- PbAgBi (space group P63mc): HSE lowest optical phonon at the zone centre (negative if imaginary) 31.67 cm⁻¹
- NiCu (space group P-6m2): AM05 volume 10.8 Å³/atom
- ordered In0.6Ga0.2Al0.2As (space group R3m), at the lattice parameters of In3GaAlP5: r²SCAN computed band gap 0.67 eV
- In2Bi2Te5 (space group P-3m1): vdW-DF-C09 computed band gap 0.00 eV
- MgZrNi4 (space group F-43m): GGA-PBEsol lowest optical phonon at the zone centre (negative if imaginary) 116.8 cm⁻¹
- Al3PSb2 (space group Imm2): r²SCAN density 3.763 g/cm³, mean distance to the nearest neighbour 2.480 Å, lattice constant a 4.203 Å, lattice constant b 12.60 Å, lattice constant c 5.924 Å, mean distance from the Al site to its 4 nearest neighbours 2.575 Å
- TiMo2Ru3 (space group P4/mmm): GGA-PBEsol bulk modulus 278 GPa
- LaCu2InO4 (space group P-3m1), -3% biaxial strain parallel to (0001): HSE lowest optical phonon at the zone centre (negative if imaginary) 33.54 cm⁻¹
- CdAs2 (space group I4122), +1.6% [001] uniaxial strain: PET-OMAD-S (machine-learned potential) (remark: without LO-TO splitting) top optical phonon 245 cm-1
- SrPtGa3 (space group I4mm): r2SCAN+SOC density of states within about 0.2 eV of the Fermi level 0.389 states/eV per atom
- Sc3Se2P2 (space group C2/m): GGA-PBEsol volume 21.1 Å³/atom
- AlGeP (space group Cm): LDA computed band gap 0.48 eV